Q: What does DFT-LDA give for HfTaTeSSe2 in C2/m?
A: The density of states within about 0.4 eV of the Fermi energy is 0.417 states/eV per atom.

Task: estimate the DFT-LDA result for the (11-20) surface of CaSn2Te3 in P-3m1 (4.5 Å film) (remark: doubtful: it includes the strain energy of another functional's geometry).
Answer: surface energy per unit area 0.3 J m⁻²